Relaxed structures from a DFT study of these cases:
- a Ga dangling bond (backed by three N) with added Cl near the interface of SiO2 on the polar faces of Al0.25Ga0.75N
- a Ga dangling bond (backed by three N) near the interface of SiO2 on the polar faces of Al0.25Ga0.75N

They can include metastable forms and reference structures, such as a clean host or a free molecule. Learned potentials proposed many of the starting structures, and made any amorphous part.

A periodic cell (Al20ClGa59H5N75O73Si33, charge +1, net moment 1 μB), relaxed in r2SCAN:
266
Lattice="11.4786 0 0 -0.4415 11.4701 0 0.8757 -0.6175 24.9292" pbc="T T T"
N 2.287 8.828 0.439
N 8.485 7.168 0.483
N 4.612 11.051 0.585
N 9.391 4.147 0.682
N 6.232 4.888 0.743
N 3.286 5.705 0.717
N 0.149 6.435 0.698
N 5.411 7.921 0.678
N 1.022 3.384 0.846
N 10.742 9.553 0.84
N 7.772 10.312 0.834
N 1.868 0.404 0.861
N 10.362 1.122 0.926
N 7.211 1.895 0.864
N 4.119 2.685 0.946
Ga 10.281 7.703 1.227
Ga 4.082 9.286 1.213
Ga 6.783 0.073 1.348
Ga 3.73 0.836 1.31
Ga 11.143 4.689 1.336
Ga 8.024 5.401 1.254
Ga 1.907 7.022 1.262
Ga 7.209 8.504 1.301
Al 1.038 10.055 1.278
Ga 9.002 2.382 1.401
Ga 2.771 3.964 1.427
Al 5.008 6.168 1.376
Al 9.472 10.844 1.431
Al 0.581 1.646 1.454
Ga 5.896 3.161 1.495
N 8.019 5.443 3.243
N 1.96 7.007 3.25
N 10.261 7.714 3.208
N 4.095 9.219 3.215
N 1.088 9.977 3.195
N 6.76 0.082 3.298
N 3.713 0.849 3.283
N 0.615 1.638 3.319
N 8.96 2.399 3.346
N 11.157 4.682 3.284
N 4.994 6.213 3.275
N 7.145 8.477 3.253
N 9.431 10.788 3.306
N 5.894 3.202 3.409
N 2.795 3.991 3.358
Ga 1.936 0.32 3.874
Ga 10.312 1.118 3.921
Ga 4.106 2.648 3.946
Ga 1.021 3.428 3.945
Ga 9.377 4.204 3.918
Al 6.302 4.972 3.923
Al 3.25 5.742 3.903
Ga 0.151 6.476 3.866
Ga 8.502 7.218 3.888
Al 5.41 7.982 3.866
Al 2.37 8.755 3.874
Ga 10.77 9.495 3.858
Ga 7.646 10.266 3.909
Ga 4.558 11.014 3.915
Ga 7.194 1.868 3.961
N 1.923 0.333 5.822
N 6.302 4.971 5.824
N 3.219 5.752 5.805
N 0.171 6.447 5.845
N 8.507 7.242 5.846
N 5.397 8.02 5.783
N 2.392 8.737 5.798
N 10.761 9.508 5.81
N 10.304 1.11 5.858
N 7.172 1.836 5.899
N 4.095 2.649 5.89
N 0.986 3.438 5.88
N 9.421 4.211 5.869
N 7.604 10.303 5.868
N 4.58 11.005 5.884
Ga 8.962 2.392 6.446
Al 11.167 4.689 6.437
Al 1.918 6.984 6.406
Ga 10.288 7.736 6.448
Ga 9.412 10.779 6.431
Al 6.747 0.083 6.475
Ga 3.682 0.839 6.479
Ga 0.603 1.614 6.466
Ga 5.878 3.181 6.489
Ga 2.769 3.966 6.465
Ga 8.059 5.46 6.508
Ga 4.983 6.244 6.516
Ga 7.157 8.501 6.491
Al 4.122 9.251 6.454
Ga 1.048 10.022 6.451
N 11.164 4.652 8.322
N 1.921 6.967 8.297
N 6.746 0.104 8.372
N 3.651 0.889 8.441
N 0.635 1.564 8.416
N 8.957 2.378 8.369
N 5.843 3.221 8.449
N 2.795 3.938 8.414
N 10.264 7.759 8.408
N 4.161 9.227 8.369
N 1.055 10.081 8.419
N 9.414 10.771 8.368
N 8.008 5.442 8.471
N 5.022 6.244 8.524
N 7.12 8.471 8.467
Ga 0.142 6.446 8.898
Ga 10.292 1.099 8.966
Ga 7.189 1.902 9.021
Al 4.094 2.678 8.951
Ga 1.02 3.379 9.014
Ga 9.393 4.16 8.996
Ga 2.366 8.741 8.955
Ga 10.758 9.549 9.028
Ga 7.638 10.279 8.994
Ga 4.545 11.04 9.018
Al 1.941 0.349 9.052
Al 6.286 4.947 9.132
Ga 3.219 5.721 9.095
Ga 8.496 7.231 9.087
Al 5.403 8.007 9.159
N 4.048 2.732 10.803
N 0.148 6.44 10.802
N 10.284 1.111 10.876
N 9.402 4.089 10.91
N 2.363 8.689 10.873
N 7.67 10.284 10.912
N 1.964 0.355 11.009
N 7.239 1.912 10.974
N 0.966 3.294 10.968
N 10.775 9.575 11.038
N 4.529 11.036 10.994
N 6.285 4.928 11.091
N 3.125 5.768 11.106
N 8.539 7.229 11.082
N 5.348 8.079 11.155
Ga 6.771 0.113 11.521
Ga 3.774 0.98 11.505
Ga 11.165 4.647 11.473
Al 1.775 7.025 11.484
Ga 10.365 7.729 11.481
Ga 9.396 10.834 11.536
Al 0.539 1.522 11.554
Al 9.001 2.357 11.56
Ga 5.803 3.077 11.591
Ga 2.716 3.91 11.64
Ga 1.152 10.003 11.61
Ga 8.118 5.381 11.66
Ga 7.201 8.55 11.706
Al 3.95 9.356 11.672
Ga 4.945 6.225 11.816
O 5.096 1.974 13.037
O 2.893 9.813 13.141
O 11.731 0.979 13.182
H 2.664 3.735 13.177
O 11.31 5.087 13.217
O 6.948 -0.105 13.285
O 9.319 2.149 13.252
Cl 0.518 7.978 13.309
O 8.636 5.151 13.373
O 7.607 8.911 13.46
O 5.036 6 13.632
O 9.115 11.052 13.7
Si 10.315 1.1 13.957
Si 7.543 10.412 14.041
Si 10.034 5.186 14.183
O 3.343 7.684 14.612
Si 5.229 2.256 14.652
Si 3.125 9.277 14.703
O 6.405 3.393 14.796
Si 4.185 6.34 14.963
O 4.539 9.949 15.023
O 3.746 2.707 15.129
O 10.025 6.567 15.07
O 3.022 5.219 15.213
O 10.175 4.012 15.264
O 10.641 1.464 15.494
O 5.625 0.995 15.566
O 7.028 10.526 15.576
O 1.179 3.239 15.686
Si 2.716 3.746 15.821
O 1.975 9.553 15.82
O 7.768 5.57 15.892
Si 5.471 10.915 15.906
Si 11.098 2.948 16.029
Si 7.148 4.049 16.092
O 5.083 6.556 16.332
Si 8.952 6.674 16.269
O 8.677 8.275 16.524
O 10.972 9.654 16.646
O 8.173 2.989 16.761
O 5.961 4.253 17.179
Si 1.031 9.396 17.15
O 3.024 3.799 17.383
Si 9.524 9.394 17.365
O 5.022 10.589 17.41
O 10.669 3.052 17.594
Si 5.632 5.761 17.673
O 9.512 6.17 17.706
O 8.657 10.74 17.671
O 1.122 7.936 17.901
Si 9.113 2.959 18.097
O 1.496 10.535 18.229
O 6.971 6.289 18.476
Si 3.175 4.626 18.744
O 4.431 5.655 18.737
O 8.948 1.589 18.913
Si 8.483 5.786 18.907
O 9.934 8.899 18.858
Si 5.448 -0.437 18.96
Si 8.533 0.04 19.009
O 1.87 5.553 18.964
O 4.537 0.901 19.133
O 8.627 4.175 19.068
O 6.963 -0.031 19.264
Si 1.423 7.075 19.271
Si 1.733 -0.361 19.745
O 3.439 3.448 19.806
O 4.513 9.741 19.832
O 2.122 1.199 19.92
O 2.637 7.838 20.019
Si 3.603 1.866 20.061
Si 10.016 9.828 20.198
O 11.244 10.865 20.175
O 8.955 6.51 20.267
O 11.623 6.877 20.27
O 8.721 10.769 20.307
Si 3.306 9.126 20.728
O 2.205 10.308 20.813
Si 10.235 7.118 21.056
O 10.117 8.709 21.339
O 4.311 1.887 21.512
O 5.838 -0.235 22.085
O 3.654 8.682 22.263
Si 5.226 1.158 22.589
O 10.121 6.446 22.564
O 6.148 8.624 23.149
O 5.347 4.155 23.23
O 1.562 7.293 23.223
O 11.489 4.25 23.28
O 2.75 4.679 23.34
O 10.183 1.9 23.385
O 6.421 1.953 23.359
O 8.79 4.101 23.365
O 7.403 6.236 23.391
O 1.546 0.879 23.494
O 4.695 6.575 23.517
Si 2.685 8.377 23.548
Ga 6.013 10.355 23.542
O 8.195 -0.57 23.565
O 8.73 8.319 23.55
O 10.333 10.341 23.612
O 4.133 0.603 23.721
Ga 7.036 3.756 23.729
Ga 1.187 5.558 23.671
Si 8.964 6.734 23.666
O 1.967 9.849 23.669
Si 10.211 3.447 23.793
Si 4.196 5.056 23.849
Si 6.153 7.222 23.829
Ga 11.278 0.584 23.872
Si 2.701 -0.072 24.03
Si 8.861 9.846 23.989
H 1.925 2.756 24.749
H 11.562 9.031 24.748
H 8.061 1.248 24.768
H 5.082 2.115 24.863

A periodic cell (Al20ClGa59H5N75O73Si33, charge +2), relaxed in r2SCAN:
266
Lattice="11.4786 0 0 -0.4415 11.4701 0 0.8757 -0.6175 24.9292" pbc="T T T"
N 2.292 8.827 0.441
N 8.489 7.166 0.483
N 4.616 11.05 0.586
N 9.395 4.146 0.688
N 6.236 4.888 0.745
N 3.289 5.705 0.72
N 0.152 6.435 0.701
N 5.415 7.92 0.679
N 1.026 3.385 0.849
N 10.746 9.551 0.843
N 7.775 10.31 0.839
N 1.874 0.404 0.863
N 10.366 1.121 0.93
N 7.215 1.894 0.867
N 4.123 2.684 0.947
Ga 10.284 7.701 1.223
Ga 4.086 9.285 1.209
Ga 6.787 0.071 1.344
Ga 3.736 0.835 1.306
Ga 11.148 4.69 1.333
Ga 8.027 5.401 1.251
Ga 1.911 7.023 1.259
Ga 7.212 8.501 1.297
Al 1.043 10.054 1.274
Ga 9.006 2.381 1.398
Ga 2.776 3.965 1.424
Al 5.012 6.168 1.376
Al 9.476 10.841 1.428
Al 0.588 1.646 1.45
Ga 5.9 3.162 1.493
N 8.025 5.443 3.246
N 10.265 7.714 3.21
N 4.1 9.219 3.217
N 1.092 9.978 3.196
N 6.764 0.08 3.3
N 3.717 0.849 3.285
N 0.618 1.638 3.321
N 8.964 2.397 3.349
N 11.163 4.683 3.288
N 4.999 6.212 3.278
N 1.964 7.006 3.253
N 7.15 8.475 3.255
N 9.435 10.787 3.309
N 5.899 3.2 3.41
N 2.8 3.99 3.36
Ga 1.942 0.318 3.872
Ga 10.317 1.116 3.92
Ga 4.111 2.646 3.945
Ga 1.027 3.427 3.944
Ga 9.382 4.203 3.915
Al 6.307 4.971 3.922
Al 3.255 5.743 3.902
Ga 0.158 6.478 3.865
Ga 8.507 7.217 3.887
Al 5.414 7.981 3.865
Al 2.375 8.755 3.873
Ga 10.777 9.494 3.856
Ga 7.651 10.263 3.907
Ga 4.562 11.011 3.913
Ga 7.198 1.865 3.959
N 1.926 0.335 5.823
N 6.306 4.972 5.826
N 3.223 5.753 5.807
N 0.174 6.45 5.847
N 8.512 7.243 5.849
N 5.401 8.021 5.786
N 2.394 8.74 5.801
N 10.765 9.51 5.812
N 10.309 1.11 5.861
N 7.177 1.835 5.9
N 4.099 2.649 5.891
N 0.991 3.438 5.882
N 9.426 4.211 5.871
N 7.609 10.301 5.87
N 4.582 11.006 5.886
Ga 8.964 2.394 6.446
Al 11.172 4.693 6.436
Al 1.923 6.987 6.407
Ga 9.414 10.778 6.434
Al 6.75 0.082 6.476
Ga 3.686 0.84 6.48
Ga 0.608 1.616 6.469
Ga 5.882 3.183 6.488
Ga 2.776 3.969 6.466
Ga 8.061 5.463 6.508
Ga 4.986 6.245 6.517
Ga 10.292 7.74 6.451
Ga 7.159 8.501 6.493
Al 4.125 9.252 6.457
Ga 1.052 10.024 6.455
N 11.17 4.652 8.325
N 1.926 6.968 8.299
N 6.752 0.101 8.375
N 3.657 0.89 8.441
N 0.641 1.564 8.419
N 8.963 2.377 8.371
N 5.849 3.219 8.449
N 2.799 3.94 8.415
N 10.27 7.764 8.413
N 4.165 9.227 8.373
N 1.06 10.084 8.423
N 9.42 10.769 8.373
N 8.015 5.443 8.472
N 5.026 6.244 8.526
N 7.125 8.47 8.471
Ga 0.15 6.448 8.902
Ga 10.301 1.097 8.973
Ga 7.193 1.899 9.023
Al 4.1 2.676 8.954
Ga 1.027 3.378 9.018
Ga 9.4 4.161 8.997
Ga 2.37 8.741 8.962
Ga 10.77 9.552 9.046
Ga 7.647 10.278 9.001
Ga 4.548 11.039 9.023
Al 1.951 0.348 9.064
Al 6.29 4.946 9.134
Ga 3.224 5.721 9.1
Ga 8.506 7.233 9.093
Al 5.406 8.006 9.164
N 4.05 2.737 10.804
N 0.15 6.441 10.804
N 10.289 1.111 10.879
N 9.407 4.087 10.91
N 2.365 8.687 10.877
N 7.68 10.283 10.918
N 1.976 0.36 11.018
N 7.242 1.912 10.975
N 0.971 3.294 10.97
N 4.532 11.037 10.997
N 6.289 4.928 11.091
N 3.126 5.767 11.108
N 8.546 7.231 11.086
N 10.789 9.581 11.053
N 5.35 8.08 11.159
Ga 6.772 0.113 11.524
Ga 3.784 0.988 11.53
Ga 11.169 4.648 11.476
Al 1.777 7.026 11.495
Ga 10.373 7.734 11.498
Al 0.546 1.521 11.563
Al 9.001 2.357 11.568
Ga 5.804 3.079 11.596
Ga 2.72 3.912 11.649
Ga 9.403 10.835 11.561
Ga 8.116 5.386 11.663
Ga 7.2 8.551 11.715
Al 3.949 9.358 11.674
Ga 1.174 10.01 11.651
Ga 4.944 6.227 11.822
O 5.085 1.96 13.031
O 2.85 9.836 13.129
O 11.731 0.96 13.183
H 2.665 3.738 13.184
O 11.307 5.083 13.218
O 6.956 -0.098 13.285
O 9.329 2.144 13.254
Cl 0.511 7.961 13.317
O 8.634 5.127 13.368
O 7.6 8.912 13.466
O 5.035 5.992 13.632
O 9.114 11.047 13.706
Si 10.32 1.094 13.968
Si 7.537 10.412 14.053
Si 10.032 5.179 14.187
O 3.344 7.696 14.563
Si 5.218 2.258 14.65
Si 3.105 9.285 14.693
O 6.399 3.39 14.778
Si 4.174 6.35 14.956
O 4.521 9.968 14.985
O 3.735 2.722 15.112
O 10.013 6.566 15.058
O 3.005 5.233 15.203
O 10.171 4.005 15.264
O 10.645 1.461 15.501
O 5.608 0.999 15.566
O 7.005 10.526 15.58
O 1.172 3.244 15.685
Si 2.707 3.758 15.816
O 1.97 9.544 15.82
O 7.756 5.576 15.869
Si 5.446 10.915 15.9
Si 11.095 2.948 16.038
Si 7.136 4.055 16.076
O 5.061 6.574 16.326
Si 8.939 6.678 16.259
O 8.671 8.279 16.51
O 10.971 9.647 16.638
O 8.16 3 16.749
O 5.941 4.266 17.153
Si 1.025 9.39 17.155
O 3.024 3.811 17.374
Si 9.522 9.393 17.357
O 4.976 10.576 17.394
O 10.655 3.055 17.597
Si 5.618 5.771 17.664
O 9.497 6.168 17.694
O 8.661 10.744 17.654
O 1.12 7.93 17.9
Si 9.095 2.963 18.092
O 1.488 10.531 18.231
O 6.96 6.294 18.459
Si 3.169 4.627 18.744
O 4.423 5.659 18.733
Si 5.431 -0.447 18.946
O 8.924 1.591 18.9
Si 8.469 5.788 18.899
O 9.926 8.898 18.851
Si 8.524 0.038 18.989
O 1.861 5.547 18.968
O 4.529 0.895 19.13
O 8.607 4.178 19.062
O 6.951 -0.051 19.226
Si 1.416 7.071 19.272
Si 1.724 -0.366 19.748
O 3.436 3.443 19.797
O 4.504 9.736 19.828
O 2.115 1.194 19.924
O 2.63 7.831 20.023
Si 3.597 1.862 20.057
Si 10.003 9.829 20.19
O 11.235 10.861 20.177
O 8.943 6.51 20.259
O 11.613 6.881 20.268
O 8.708 10.772 20.292
Si 3.297 9.121 20.726
O 2.196 10.303 20.816
Si 10.222 7.12 21.048
O 10.095 8.71 21.335
O 4.308 1.885 21.51
O 5.846 -0.23 22.079
O 3.654 8.682 22.262
Si 5.227 1.161 22.584
O 10.117 6.444 22.557
O 5.347 4.153 23.234
O 1.561 7.294 23.229
O 6.147 8.625 23.151
O 11.493 4.247 23.287
O 2.751 4.676 23.346
O 10.18 1.896 23.397
O 6.421 1.955 23.36
O 8.794 4.104 23.373
O 7.402 6.231 23.392
O 1.551 0.881 23.503
O 4.696 6.574 23.518
Si 2.687 8.376 23.546
Ga 6.015 10.356 23.536
O 8.198 -0.57 23.571
O 8.728 8.315 23.558
O 10.338 10.337 23.624
O 4.14 0.599 23.721
Ga 7.039 3.757 23.725
Ga 1.188 5.559 23.666
Si 8.965 6.73 23.663
O 1.969 9.848 23.678
Si 10.213 3.446 23.796
Si 6.154 7.221 23.828
Ga 11.282 0.58 23.865
Si 4.197 5.056 23.85
Si 2.707 -0.073 24.03
Si 8.862 9.843 23.991
H 8.067 1.246 24.77
H 1.929 2.758 24.751
H 11.566 9.028 24.751
H 5.088 2.115 24.863

A periodic cell (Al20ClGa59H5N75O73Si33, charge -1, net moment 1 μB), relaxed in r2SCAN:
266
Lattice="11.4786 0 0 -0.4415 11.4701 0 0.8757 -0.6175 24.9292" pbc="T T T"
N 2.258 8.833 0.414
N 8.455 7.174 0.478
N 4.578 11.048 0.555
N 9.357 4.149 0.652
N 6.202 4.885 0.716
N 3.256 5.709 0.683
N 0.116 6.438 0.664
N 5.387 7.918 0.652
N 1.827 0.403 0.835
N 7.177 1.894 0.837
N 0.989 3.385 0.812
N 10.71 9.553 0.809
N 7.737 10.309 0.804
N 10.328 1.129 0.9
N 4.087 2.691 0.927
Ga 7.987 5.398 1.235
Ga 1.877 7.02 1.233
Ga 10.251 7.702 1.209
Ga 4.053 9.284 1.188
Ga 6.747 0.074 1.321
Ga 3.696 0.839 1.277
Ga 11.11 4.69 1.306
Al 4.977 6.163 1.35
Ga 7.174 8.504 1.288
Al 1.005 10.055 1.254
Al 0.547 1.649 1.431
Ga 8.962 2.385 1.377
Ga 2.739 3.968 1.397
Al 9.438 10.845 1.399
Ga 5.864 3.161 1.476
N 3.673 0.846 3.247
N 11.117 4.678 3.249
N 7.977 5.436 3.216
N 4.955 6.206 3.247
N 1.922 6.998 3.216
N 10.222 7.707 3.18
N 7.104 8.473 3.228
N 4.056 9.212 3.183
N 1.048 9.971 3.164
N 6.718 0.08 3.265
N 0.575 1.638 3.289
N 8.915 2.397 3.314
N 2.755 3.988 3.324
N 9.388 10.785 3.268
N 5.853 3.198 3.384
Ga 1.897 0.318 3.847
Ga 0.113 6.468 3.844
Al 5.367 7.973 3.845
Al 2.33 8.746 3.845
Ga 10.725 9.491 3.829
Ga 10.268 1.117 3.891
Ga 7.15 1.865 3.945
Ga 4.065 2.645 3.925
Ga 0.983 3.429 3.923
Ga 9.338 4.199 3.897
Al 6.261 4.963 3.908
Al 3.211 5.733 3.884
Ga 8.459 7.209 3.865
Ga 7.602 10.265 3.883
Ga 4.515 11.01 3.888
N 1.874 0.324 5.784
N 10.25 1.106 5.816
N 0.944 3.436 5.848
N 9.378 4.203 5.838
N 6.255 4.957 5.801
N 3.175 5.736 5.779
N 0.128 6.433 5.811
N 8.456 7.225 5.811
N 5.349 8.006 5.752
N 2.347 8.72 5.758
N 10.703 9.495 5.77
N 7.548 10.295 5.83
N 4.529 10.994 5.843
N 7.121 1.828 5.874
N 4.047 2.639 5.857
Ga 0.55 1.612 6.43
Ga 8.912 2.386 6.428
Al 11.122 4.676 6.424
Al 1.876 6.967 6.386
Ga 10.238 7.717 6.414
Al 4.076 9.241 6.429
Ga 0.997 10.005 6.404
Ga 9.355 10.776 6.394
Al 6.689 0.074 6.456
Ga 3.635 0.831 6.461
Ga 5.821 3.17 6.494
Ga 2.729 3.949 6.47
Ga 8.01 5.444 6.496
Ga 4.936 6.229 6.507
Ga 7.11 8.49 6.465
N 6.675 0.091 8.338
N 8.903 2.376 8.34
N 11.114 4.638 8.301
N 1.876 6.943 8.269
N 4.11 9.212 8.328
N 9.34 10.768 8.319
N 3.59 0.871 8.397
N 0.569 1.565 8.358
N 5.783 3.203 8.444
N 2.757 3.912 8.41
N 7.956 5.419 8.448
N 10.204 7.726 8.358
N 7.072 8.457 8.426
N 0.985 10.049 8.351
N 4.974 6.223 8.498
Ga 10.235 1.094 8.934
Ga 0.095 6.433 8.879
Ga 2.319 8.726 8.911
Ga 10.67 9.524 8.946
Al 1.868 0.333 8.976
Ga 7.136 1.882 9.007
Al 4.038 2.636 9.007
Ga 0.974 3.367 9.011
Ga 9.346 4.148 9.001
Ga 7.564 10.274 8.967
Ga 4.47 11.031 9.039
Al 6.237 4.93 9.139
Ga 3.174 5.697 9.106
Ga 8.438 7.207 9.063
Al 5.355 7.991 9.127
N 10.214 1.105 10.838
N 4.015 2.656 10.846
N 11.584 6.435 10.779
N 2.298 8.699 10.829
N 1.794 0.298 10.852
N 7.202 1.885 10.937
N 9.358 4.083 10.917
N 10.638 9.53 10.931
N 7.59 10.277 10.878
N 0.936 3.28 10.95
N 8.481 7.202 11.045
N 4.45 10.993 10.981
N 6.253 4.928 11.095
N 3.084 5.76 11.102
N 5.322 8.04 11.086
Ga 10.297 7.698 11.445
Ga 0.986 9.985 11.368
Ga 6.668 0.105 11.508
Al 0.488 1.502 11.486
Al 8.945 2.342 11.539
Ga 11.14 4.629 11.469
Al 1.735 7.026 11.464
Ga 9.316 10.83 11.473
Ga 5.768 3.064 11.579
Ga 3.596 0.893 11.724
Ga 2.696 3.852 11.687
Ga 8.092 5.365 11.693
Ga 7.154 8.533 11.659
Al 3.935 9.288 11.657
Ga 4.903 6.22 11.81
O 11.693 0.982 13.121
O 5.424 2.199 13.16
O 9.279 2.153 13.239
H 2.686 3.779 13.213
O 11.347 5.151 13.193
Cl 0.469 8.105 13.245
O 3.168 9.298 13.242
O 6.897 -0.168 13.265
O 8.683 5.278 13.409
O 7.624 8.884 13.407
O 5.015 6.222 13.648
O 9.089 11.056 13.662
Si 10.297 1.106 13.915
Si 7.532 10.381 13.994
Si 10.092 5.234 14.188
Si 5.428 2.389 14.745
Si 3.251 9.245 14.861
O 6.501 3.598 14.997
Si 4.346 6.338 15.11
O 3.907 2.702 15.228
O 10.28 4.023 15.241
O 10.148 6.575 15.151
O 4.403 10.309 15.162
O 3.157 5.223 15.253
O 3.613 7.754 15.307
O 10.692 1.475 15.444
O 7.057 10.469 15.544
O 5.938 1.158 15.664
O 1.301 3.223 15.661
Si 2.837 3.743 15.83
O 1.926 9.57 15.786
Si 11.209 2.942 15.976
Si 5.576 11.047 15.953
O 7.967 5.535 16.098
Si 7.325 4.035 16.297
O 5.37 6.307 16.402
Si 9.112 6.682 16.374
O 8.741 8.268 16.597
O 10.971 9.726 16.716
O 8.367 2.919 16.831
Si 1.048 9.441 17.145
O 3.107 3.828 17.409
Si 9.537 9.418 17.434
O 6.242 4.141 17.511
O 5.265 10.695 17.491
O 10.855 3.022 17.571
Si 5.823 5.67 17.836
O 9.704 6.249 17.827
O 8.626 10.732 17.764
O 1.13 7.992 17.934
Si 9.328 2.931 18.146
O 1.553 10.58 18.215
O 7.133 6.272 18.638
Si 3.256 4.661 18.761
O 4.548 5.649 18.819
O 1.968 5.617 18.944
O 9.965 8.913 18.921
Si 5.566 -0.35 19.031
O 9.17 1.582 19.006
Si 8.667 5.785 18.992
Si 8.611 0.076 19.12
O 8.873 4.174 19.102
O 4.594 0.95 19.166
Si 1.505 7.127 19.276
O 7.047 0.125 19.437
Si 1.794 -0.322 19.728
O 3.463 3.49 19.843
O 4.609 9.793 19.843
O 2.164 1.24 19.911
O 2.733 7.901 19.986
Si 3.643 1.909 20.083
O 11.31 10.892 20.174
O 11.753 6.888 20.335
Si 10.098 9.839 20.251
O 9.101 6.492 20.373
O 8.793 10.763 20.402
Si 3.387 9.183 20.723
O 2.279 10.359 20.795
Si 10.373 7.134 21.133
O 10.267 8.728 21.391
O 4.327 1.927 21.542
O 5.758 -0.253 22.085
O 3.673 8.706 22.261
Si 5.229 1.16 22.609
O 10.216 6.475 22.649
O 6.168 8.623 23.123
O 5.331 4.174 23.204
O 1.565 7.299 23.187
O 8.763 4.104 23.336
O 11.483 4.224 23.26
O 2.732 4.704 23.301
O 6.432 1.927 23.384
O 10.15 1.902 23.35
O 7.411 6.252 23.366
O 8.168 -0.568 23.537
O 1.516 0.878 23.46
O 4.679 6.596 23.496
O 8.741 8.328 23.508
Si 2.68 8.387 23.524
Ga 5.985 10.353 23.51
Ga 1.159 5.565 23.64
O 1.952 9.857 23.633
O 10.306 10.356 23.601
O 4.098 0.638 23.732
Ga 7.003 3.717 23.706
Si 8.968 6.747 23.666
Si 10.181 3.448 23.765
Si 4.183 5.069 23.81
Si 6.147 7.221 23.803
Ga 11.25 0.597 23.853
Si 2.676 -0.064 24.005
Si 8.832 9.853 23.965
H 8.008 1.251 24.741
H 1.892 2.756 24.716
H 11.533 9.025 24.717
H 5.061 2.125 24.845
